crystal & space group & theory & result \\
\hline
BaV3S6 & No. 2 & DFT (r2SCAN) & calculated bandgap 0.10 eV \\
SrPd2AuGa2 & No. 65 & DFT (r2SCAN) & ΔE_f -0.71 eV/atom \\
K3NiF6 (potassium hexafluoronickelate(III)) & No. 12 & r²SCAN+U & ρ 3.00 g/cm^3 \\
CsAg2F7 & No. 15 & DFT (r2SCAN) & calculated bandgap 1.48 eV \\
Ag2GaBS4 & No. 82 & DFT (r2SCAN) & calculated bandgap 2.10 eV \\
PbOsO3 & Fd-3m & DFT (r2SCAN) & ρ 10.70 g/cm^3; crystal binding energy relative to isolated atoms 5.02 eV/atom; electronic density of states at the Fermi level N(E_F) 0.47 per eV per atom \\
Y5Cu4Si4Br2 & No. 164 & DFT (PBE) & magnetic moment per atom 0.00 μB/atom \\
NaReO4 & F-43m & DFT (PBE) & magnetic moment per atom 0.00 μB/atom \\
Cs3MnI5 & No. 140 & r²SCAN+U+rVV10 & average volume per atom 46.3 A^3/atom \\
NiVCl6 & No. 148 & r²SCAN+rVV10 & highest magnetic moment on any atom 1.55 μB; energetic preference for ferromagnetism over the lowest-lying alternative ordering -20.5 meV per magnetic atom \\
CaCu3Mn3RuO12 & No. 148 & DFT (r2SCAN) & magnetic moment per atom 0.41 μB/atom \\
MgMnCrSe3 & No. 8 & r²SCAN+rVV10 & highest magnetic moment on any atom 4.38 μB; volume magnetization μ_0M 0.00 T; spin polarization ratio at the Fermi energy (absolute value) 0.0 %; energetic preference for ferromagnetism over the lowest-lying alternative ordering -22 meV per magnetic atom \\
Mn2S6O21 & No. 146 & DFT (r2SCAN) & highest magnetic moment on any atom 4.25 μB; volume magnetization μ_0M 0.21 T; energetic preference for ferromagnetism over the lowest-lying alternative ordering 3 meV per magnetic atom \\
Hf2IrI2 & No. 166 & r²SCAN+rVV10 & ΔE_f -0.87 eV/atom \\
KCuSe & No. 194 & r²SCAN+rVV10 & ρ 4.27 g/cm^3; crystal binding energy relative to isolated atoms 3.39 eV/atom \\
Tl2Ag2TeS & No. 26 & r²SCAN+rVV10 & ΔE_f -0.24 eV/atom \\